DFT results

1. bare TiN(100), ordered monolayer of the phosphonic acid C6H7O3P (R-PO(OH)2 → RPO3* + H2, R = phenyl): optB88-vdW on rev-vdW-DF2 geometries (remark: not checked against measurements; a small difference, which magnifies errors) reaction energy ΔEr per molecule inserted into the monolayer (from 3.20 to 3.74 molecules/nm², negative if downhill) -1.4 eV, reaction energy ΔEr per molecule inserted into the monolayer (from 3.74 to 4.48 molecules/nm², negative if downhill) -3.3 eV
2. scandium-doped AlN, hexagonal BN-like polymorph with planarity enforced, 41.7% cation-site doping, clamped to the wurtzite phase's (0001) plane at -2% biaxial strain, one quasi-random Al28Sc20N48 cell: DFT (PBEsol) (remark: not checked against measurements) a lattice parameter 3.252 angstrom, c lattice parameter 4.539 angstrom
3. gas-phase reaction SiF3(NHtBu) → SiF3(NH2) + Me2C=CH2: PBE0-D3(BJ) (remark: not checked against measurements) enthalpy of activation at 298 K (one step) 268.7 kJ mol⁻¹, entropy change from reactants to transition state at 298 K and 1 bar, one step 9 J/(mol K)
4. NH3 on the (10-15) surface of ruthenium precovered with 5.9 C2H5 species per nm², 1.35 nm² cell: rev-vdW-DF2 (remark: the layer has a lower arrangement that the search missed; the search may have missed a lower arrangement of the layer) shortest N–Ru bond length between adsorbate and surface 2.19 angstrom, r_max(N–H), adsorbate-internal bonds 1.03 angstrom
5. F_O defect in a-In-Ga-Zn-O with a cation ratio of In:Ga:Zn = 2:1:1, at an O site originally bonded to Ga at 1.83 Å, Ga at 1.84 Å, Zn at 2.03 Å: HSE06 hybrid DFT (remark: a learned potential made the glass; not checked against measurements; one site in one model; includes a lasting rearrangement of the glass) transition level (+1/−1) below Ec -0.89 eV
6. gaseous SOBr, name: bromooxosulfur: ωB97M-V//ωB97X-D3(BJ) (remark: a ground state's spin is unsure) energy change of the anion on relaxation from the neutral geometry -0.36 eV
7. reaction in which H2O2 in water oxidizes the germanium–silicon bond of the SiGe model cluster Ge(SiH3)(OH)2-SiH3, 6 further explicit waters, etchant at 1 mol/L, an alternative to the lowest path found, multistep oxidation: LC-ωPBE-D3(BJ)/SMD//B3LYP-D4 (remark: this method missed its lab check; ωB97M-V's barriers for Ge and SiGe are far above those from measured etch rates) ΔG‡ at 25 °C (maximum rise in G from the reactants or any prior minimum) 132.4 kJ mol⁻¹
8. cleavage of the Si–N bond of the silicon nitride cluster model Si(OH)3-NHSiF3 by H3PO4 in aqueous solution, 3 further explicit waters, etchant at 1 mol/L, associative path: ωB97M-V/SMD//B3LYP-D4 (remark: this method missed its lab check) electronic energy change from the isolated reactants to intermediate 3 (adduct) -25.3 kJ mol⁻¹, electronic energy of the fourth transition state relative to the separated reactants (Si-N breaks and 2 H transfers) -8.2 kJ/mol, electronic energy of the product complex relative to the isolated reactants -80.8 kJ mol⁻¹
9. product complex (PC) for the abstraction MoO2Cl2(g) + CH3(g) → MoO2Cl(g) + CH3Cl(g), doublet: ωB97M-V//ωB97X-D3(BJ) (remark: not checked against measurements) H(298 K) − ΣH(free reactants, 298 K) -19.0 kJ mol⁻¹
10. gaseous AlMe(NMe2)2, name: bis(dimethylamido)(methyl)aluminium: ωB97M-V//ωB97X-D3(BJ) (remark: the ion is at best metastable) Al 3p contribution to the orbital occupied by the extra electron at the optimized anion geometry 48 %, Al 3s contribution to the orbital occupied by the extra electron at the optimized anion geometry 17 %, N 2p contribution to the orbital occupied by the extra electron at the optimized anion geometry 7 %, H 1s contribution to the orbital occupied by the extra electron at the optimized anion geometry 5 %, C 2p contribution to the orbital occupied by the extra electron at the optimized anion geometry 5 %, fraction of the relaxed anion's excess-electron orbital outside the occupied free-atom shells 13 %
11. SiMe3Cl adsorbed on hydroxylated α-Al2O3(0001), with 15.3 bridging OH per nm², coverage 0.73 per nm², intact: RPA+rSE@PBEsol//r²SCAN+rVV10 (remark: not checked against measurements) adsorption energy, defined as E(adsorbate/surface) − E(surface) − E(free adsorbate) -0.47 eV
12. Mo(HBr)(NH)Br2* → Mo(NH)Br2* + HBr* on the Mo/N-terminated β-Mo2N(001) surface: rev-vdW-DF2 (remark: this method missed its lab check; the saddle has no imaginary mode on a rigid slab) activation energy (Ea) relative to the adsorbed reactant state 0.17 eV
13. TiCl4 (P21/c): rev-vdW-DF2 (remark: not checked against measurements; has imaginary modes) formation energy from the elements -1.75 eV/atom
14. ordered Hf0.5Zr0.5O2 (Cmmm), Mg at an interstitial site (Mg(i)): r²SCAN with HSE06 band edges + a polaron self-interaction correction (remark: a lower state may be missing) ZPL for capture of a valence-band hole (initial charge state +1) 4.65 eV, relaxation energy E_rel (hole capture, initial charge +1) 0.82 eV, mean phonon energy ħω for hole capture at q = +1 77 meV, lower-bound Huang-Rhys factor for capture of a hole by the defect with charge +1 10.7, classical barrier for nonradiative hole capture in charge state +1 4.47 eV, full width at half maximum of the emission band at 300 K for hole capture at charge +1 0.62 eV
15. C54 TiSi2(001) / 4 atomic planes of hcp Ti(0001) / C54 TiSi2(001) junction, listed from the bottom up, matched at 7:19:7 surface cells, strained by up to 1.2%, each crystal's close-packed rows turned from the last one's by 11° then 11°, with a the shortest axis and c the longest: LDA + Landauer transport (remark: the same calculation in r2SCAN missed its lab check on sharp joins of pure metals; an idealized interface; its magnetic state is unsure; a lower structure may exist) spin-up specific resistance 7.26 fΩ m², spin-resolved specific resistance (spin down) 7.26 fΩ m²
16. amorphous In-Ga-Zn-O (In:Ga:Zn = 1:1:2), O atom (bonded to 2 In and 2 Zn; 2.88 Å from the defect) at interstitial H (charge +1; as a hydroxyl; nearest metals Zn at 2.4 Å, Zn at 2.6 Å, Zn at 2.9 Å, In at 2.9 Å and In at 3.4 Å): HSE06 on r²SCAN geometries (remark: such values missed their lab check; a learned potential made the glass; the sign means little, as η is near 1) ¹⁷O quadrupole coupling constant (C_Q) -1.78 MHz